1. La₃Si₂C₂(100) slab (space group No. 139), 3.8 Å film: r2SCAN+SOC WF 2.3 eV
2. RuIrPd (space group P3m1), (11-20) surface, 8.1 Å film: rev-vdW-DF2 WF 5.0 eV
3. BaVF₆(11-20) slab (space group No. 166), 7.4 Å film: DFT-PBEsol WF 5.5 eV
4. ScCr₂Te₄(001) slab (space group No. 12), 12.2 Å film: DFT (LDA) WF 5.1 eV
5. CaIr₂GaSi(100) slab (space group No. 129), 4.1 Å film: SCAN+rVV10 WF 4.0 eV
6. V₁₁Fe(001) slab (space group No. 71), 6.2 Å film: DFT-r2SCAN WF 4.9 eV
7. Y₃IrAu₂In₃(10-10) slab (space group No. 189), 6.6 Å film: vdW-DF-C09 WF 2.9 eV
8. Co₄PdNi(11-20) slab (space group No. 187), 5.1 Å film: DFT-HSE06 (remark: doubtful) WF 4.3 eV
9. YRuSn₂, thin film exposing the (001) face, about 11 Å thick (on the ordered crystal's own axes), with Pb for the outermost Sn: WC WF 3.7 eV
10. Hf₂RhZn, thin film exposing the (110) face, about 9 Å thick, with Au for the outermost Rh: HSEsol WF 4.6 eV
11. Sc₃Pd₇(100) slab (space group No. 12), 14.1 Å film: BEEF-vdW WF 3.8 eV
12. IrAl3 (space group P63/mmc), (0001) surface, 3.9 Å film: DFT-HSE06 WF 3.2 eV
13. PtSbAs (space group P213), (001) surface, 15.6 Å film: DFT-PBEsol WF 4.9 eV
14. WMoS₃Se, vanadium substitutional on tungsten in a sheet, 1 in 6: N12 (remark: doubtful) WF 5.7 eV
15. ScTi₂Fe₃(101) slab (space group No. 123), 11.2 Å film: optPBE-vdW (remark: doubtful) WF 3.9 eV
16. PdAg₂GaF₆(110) slab (space group No. 2), 6.5 Å film: DFT-PBEsol WF 6.7 eV
17. Sc₂In₂GaN₅(100) slab (space group No. 12), 9.2 Å film: DFT-PBEsol WF 5.2 eV
18. Zn₇Al(100) slab (space group No. 139), 3.9 Å film: DFT-r2SCAN WF 4.2 eV
19. Sc₄Ru₃Si, thin film exposing the (110) face, about 9 Å thick (on the ordered crystal's own axes), with Os for the outermost Ru: DFT-HSE06 WF 4.2 eV
20. Pd2NiSb6 (space group P-31m), (10-10) surface, 22.9 Å film: WC WF 4.5 eV
21. SrAgCrTe3 (space group P21/m), (001) surface, 9.4 Å film: HSEsol WF 5.5 eV
22. La5Ag3 (space group P4/mmm), (110) surface, 5.3 Å film: HSEsol WF 2.8 eV
23. In₅P₂Sb₃(010) slab (space group No. 71), 8.7 Å film: DFT-PBEsol WF 4.5 eV
24. Sr3Al2Ge2 (space group Immm), (010) surface, 7.2 Å film: HISS WF 3.4 eV
25. BaAg₃Sb₂(110) slab (space group No. 12), 8.8 Å film: DFT-HSE06 WF 3.5 eV
26. Ti₃NSe(110) slab (space group No. 63), 6.1 Å film: mBEEF WF 3.7 eV
27. Y₃CuAl₃Si₂(10-10) slab (space group No. 189), 17.8 Å film: DFT (LDA) WF 3.2 eV
28. CaLa2O2 (space group I4/mmm), (100) surface, 8.2 Å film: DFT-HSE06 WF 2.5 eV
29. CoPd₂(100) slab (space group No. 12), 9.7 Å film: HISS WF 4.5 eV
30. L10 VRh(110) slab, 3.8 Å film: vdW-DF WF 4.2 eV
31. Mg₄Rh₂PtAu(10-10) slab (space group No. 166), 3.8 Å film: r2SCAN+SOC WF 3.8 eV
32. CrIrNi, (010) film, about 8 Å thick (on the ordered crystal's own axes): DFT-r2SCAN WF 5.2 eV